Ga3SnCN3 (Pm) by mBEEF => formation energy -0.16 eV/atom